Simulation summary

At the transition-state theory on r2SCAN+rVV10 level, pyridine adsorbed on AlN(0001) with θ(NH2) = 0.75 and θ(NH3) = 0.25 per top-layer Al atom (A = 1.00 nm² per cell) (remark: not checked against measurements; the polar slab has an unscreened field) shows an Arrhenius parameter Ea of molecular desorption at 250 °C of 0.42 eV, a log10 of the prefactor of molecular desorption in s⁻¹ at 250 °C of 15.8, a log10 of the molecular desorption rate constant in s⁻¹ at 150 °C of 10.8, a log10 of the molecular desorption rate constant in s⁻¹ at 250 °C of 11.8, a log10 of the molecular desorption rate constant in s⁻¹ at 350 °C of 12.4 and a log10 of the molecular desorption rate constant in s⁻¹ at 450 °C of 12.9.

According to transition-state theory on r2SCAN+rVV10, MoO2Cl2 adsorbed on a full inhibitor layer of 1,3-dimethylimidazol-2-ylidene (bound by IMe + H* → C5H9N2*; 0.7 per nm²) on amorphous SiO2 surface bearing 4.1 OH groups per nm² (A = 1.45 nm² per cell) (remark: not checked against measurements; one patch of a glass that a learned potential made; the slab has a lower form; with estimated vibrations) has an Arrhenius parameter Ea of molecular desorption at 400 °C of 1.49 eV, a log10 of the prefactor of molecular desorption in s⁻¹ at 400 °C of 17.6, a log10 of the molecular desorption rate constant in s⁻¹ at 250 °C of 3.2, a log10 of the molecular desorption rate constant in s⁻¹ at 400 °C of 6.4 and a log10 of the molecular desorption rate constant in s⁻¹ at 550 °C of 8.4.

At the transition-state theory on rev-vdW-DF2//r2SCAN+rVV10 level, tetrakis(dimethylamido)hafnium adsorbed on a full inhibitor layer of 2,2,6,6-tetramethyl-3,5-heptanedione (enol) (bound by Hthd + NH2* → C11H19O2* + NH3; 1.7 per nm²), less one molecule per cell, on amorphous Si3N4, surface groups: 4.3 NH2/nm² + 4.3 NH/nm² (A = 1.16 nm² per cell) (remark: not checked against measurements; one patch of a glass that a learned potential made; the reference layer relaxed to a lower form; the slab has a lower form; with estimated vibrations) shows an Arrhenius parameter Ea of molecular desorption at 250 °C of 0.82 eV, a log10 of the molecular desorption rate constant in s⁻¹ at 150 °C of 9.3, a log10 of the molecular desorption rate constant in s⁻¹ at 250 °C of 11.2 and a log10 of the molecular desorption rate constant in s⁻¹ at 350 °C of 12.4.

At the transition-state theory on rev-vdW-DF2//r2SCAN+rVV10 level, MoCl5 adsorbed on a full inhibitor layer of (dimethylamino)trimethylsilane (bound by SiMe3(NMe2) → SiC5H14N* + ½ H2; 2.0 per nm²) on bare Co(0001) slab (A = 1.47 nm² per cell) (remark: not checked against measurements; the inhibitors move aside, over an unknown barrier; with estimated vibrations) shows an Arrhenius parameter Ea of molecular desorption at 400 °C of 3.85 eV, a log10 of the molecular desorption rate constant in s⁻¹ at 250 °C of -19.2, a log10 of the molecular desorption rate constant in s⁻¹ at 400 °C of -10.9 and a log10 of the molecular desorption rate constant in s⁻¹ at 550 °C of -5.7.

According to transition-state theory on rev-vdW-DF2//r2SCAN+rVV10, bis(ethylbenzene)molybdenum adsorbed on H-passivated Si(100)-2×1 with each dimer atom bonded to one H (A = 1.18 nm² per cell) (remark: not checked against measurements; a structure isn't fully relaxed; an electron probably moves on adsorption; crowded by its periodic images) has an Arrhenius parameter Ea of molecular desorption at 250 °C of 0.61 eV, a log10 of the molecular desorption rate constant in s⁻¹ at 150 °C of 10.5, a log10 of the molecular desorption rate constant in s⁻¹ at 250 °C of 11.9 and a log10 of the molecular desorption rate constant in s⁻¹ at 350 °C of 12.8.

At the transition-state theory on ωB97M-V//r2SCAN+rVV10 level, dichlorobis(cyclopentadienyl)hafnium adsorbed on a full inhibitor layer of (dimethylamino)trimethylsilane (bound by SiMe3(NMe2) + H* → SiC3H9* + C2H7N; 2.5 per nm²) on amorphous HfO2 surface bearing 6.7 OH groups per nm² (A = 1.19 nm² per cell) (remark: not checked against measurements; one patch of a glass that a learned potential made; with estimated vibrations) shows an Arrhenius parameter Ea of molecular desorption at 250 °C of 0.84 eV, a log10 of the molecular desorption rate constant in s⁻¹ at 150 °C of 7.7, a log10 of the molecular desorption rate constant in s⁻¹ at 250 °C of 9.6 and a log10 of the molecular desorption rate constant in s⁻¹ at 350 °C of 10.9.

According to transition-state theory on rev-vdW-DF2//r2SCAN+rVV10, MoCl5 adsorbed on a full inhibitor layer of ethanethiol (bound by EtSH → C2H5S* + ½ H2; 5.9 per nm²), less one molecule per cell, on bare Mo(110) slab (A = 1.54 nm² per cell) (remark: not checked against measurements; the inhibitors move aside, over an unknown barrier; with estimated vibrations) has an Arrhenius parameter Ea of molecular desorption at 400 °C of 3.24 eV, a log10 of the molecular desorption rate constant in s⁻¹ at 250 °C of -13.2, a log10 of the molecular desorption rate constant in s⁻¹ at 400 °C of -6.2 and a log10 of the molecular desorption rate constant in s⁻¹ at 550 °C of -1.8.

At the transition-state theory on optB88-vdW//r2SCAN+rVV10 level, Si2Cl6 adsorbed on a full inhibitor layer of aniline (bound by aniline → C6H6N* + ½ H2; 2.0 per nm²), less one molecule per cell, on bare W(110) (1.48 nm² cell) (remark: not checked against measurements; a better pose may have been missed; with estimated vibrations) shows an Arrhenius parameter Ea of molecular desorption at 400 °C of 0.73 eV, a log10 of the molecular desorption rate constant in s⁻¹ at 250 °C of 9.8, a log10 of the molecular desorption rate constant in s⁻¹ at 400 °C of 11.4 and a log10 of the molecular desorption rate constant in s⁻¹ at 550 °C of 12.4.